First-principles data

monoclinic ordered Zr0.5Ti0.5Te2 in #12, +2.4% uniaxial strain along [100], other dimensions held | rev-vdW-DF2 | DOS near E_F (about ±0.2 eV): 0.414 states/eV per atom
tetragonal Ru2NiAl3 in #123 | HSE | DOS near E_F (about ±0.2 eV): 0.262 states/eV per atom
A15 V3Pt | HSE | DOS near E_F (about ±0.2 eV): 0.934 states/eV per atom
tetragonal RuIrCu in #129 | HISS+SOC | DOS near E_F (about ±0.2 eV): 0.493 states/eV per atom
rhombohedral BaPd2Ga in #166 | HSE | DOS near E_F (about ±0.2 eV): 0.366 states/eV per atom | avg. Fermi velocity v_F: 5.874 10⁵ m/s
tetragonal AgCu2GaS4 in #121 | BEEF-vdW | DOS near E_F (about ±0.2 eV): 0.775 states/eV per atom
tetragonal LaAl in #139 | HSE | DOS near E_F (about ±0.2 eV): 0.704 states/eV per atom
Sc3Pb in P63/mmc | GGA-PBEsol | DOS near E_F (about ±0.2 eV): 1.942 states/eV per atom | Voigt–Reuss–Hill shear modulus: 33.33 GPa | aggregate Young's modulus Y (VRH): 85.94 GPa | elastic modulus C11: 101.7 GPa | elastic modulus C12: 51.08 GPa | elastic modulus C13: 47.30 GPa
Ni2B in I4/mcm | MS1 | DOS near E_F (about ±0.2 eV): 0.577 states/eV per atom
tetragonal AuCuIn4 in #123, +1% biaxial strain in the (110) plane | HSE | DOS near E_F (about ±0.2 eV): 0.299 states/eV per atom | strain energy: 1.630 meV per atom | mean in-plane stress (negative in compression): 1.072 GPa
hexagonal Nb2BAs in #194 | MS-PBEl | DOS near E_F (about ±0.2 eV): 0.288 states/eV per atom
tetragonal AgBi2AsS2 in #119, at 1 GPa | LDA | DOS near E_F (about ±0.2 eV): 0.285 states/eV per atom
tetragonal TaRu2Cu in #119 | HSE | DOS near E_F (about ±0.2 eV): 0.666 states/eV per atom | avg. Fermi velocity v_F: 3.618 10⁵ m/s | Voigt–Reuss–Hill shear modulus: 100.3 GPa | aggregate Young's modulus Y (VRH): 266.8 GPa | elastic modulus C11: 335.2 GPa | elastic modulus C12: 259.5 GPa
tetragonal Fe3Co4Ge in #123, at 8 GPa | LDA | DOS near E_F (about ±0.2 eV): 1.010 states/eV per atom | near-E_F spin polarization: -59.47 % | largest local magnetic moment (spin contribution): 2.666 μB
rhombohedral In4NAs3 in #160, -1.6% biaxial strain in the (0001) plane | r²SCAN | DOS near E_F (about ±0.2 eV): 0.088 states/eV per atom | strain energy: 5.005 meV per atom | mean in-plane stress (negative in compression): -2.039 GPa
hexagonal Ni2Al3 in #194 | MS2 | DOS near E_F (about ±0.2 eV): 0.450 states/eV per atom
monoclinic ordered Sn0.25Si0.75 in #10, on the lattice of GeSi3 | GGA-PBEsol | DOS near E_F (about ±0.2 eV): 0.095 states/eV per atom
CuZn3Te4 in P-43m, +1% biaxial strain in the (110) plane | GGA-PBEsol | DOS near E_F (about ±0.2 eV): 0.473 states/eV per atom | strain energy: 1.176 meV per atom | mean in-plane stress (negative in compression): 0.713 GPa
tetragonal TiRh4Zn2Mg in #123, on the lattice of TiRh4Zn2Al | HSE | DOS near E_F (about ±0.2 eV): 0.277 states/eV per atom
Mn2CoSn in F-43m, +1% biaxial strain in the (111) plane | MS-PBEl | DOS near E_F (about ±0.2 eV): 0.582 states/eV per atom | avg. Fermi velocity v_F: 3.598 10⁵ m/s | strain energy: 1.377 meV per atom | mean in-plane stress (negative in compression): 2.256 GPa
tetragonal Hf2TaCN2 in #107, on the lattice of Hf2ZrCN2 | r²SCAN | DOS near E_F (about ±0.2 eV): 0.277 states/eV per atom | intraband plasma frequency ω_p (isotropic average): 6.481 eV | in-plane Drude plasma frequency: 7.622 eV | Drude plasma energy ħω_p along the c axis: 3.133 eV | direction-averaged ρλ: 9.876 10⁻¹⁶ Ω m² | ab-plane ρ × λ: 7.412 10⁻¹⁶ Ω m²
trigonal ordered Hf0.5Zr0.5SeTe in #164, +1% biaxial strain in the (0001) plane | rVV10 | DOS near E_F (about ±0.2 eV): 0.261 states/eV per atom | strain energy: 1.773 meV per atom | mean in-plane stress (negative in compression): 0.997 GPa
orthorhombic WMoSiN in #25 | AM05 | DOS near E_F (about ±0.2 eV): 0.403 states/eV per atom | avg. Fermi velocity v_F: 3.766 10⁵ m/s
Mg2Ni4AsP3 in Amm2, +3.6% shear strain between [100] and [001] | HSE | DOS near E_F (about ±0.2 eV): 0.294 states/eV per atom | strain energy: 1.367 meV per atom | τ: 0.936 GPa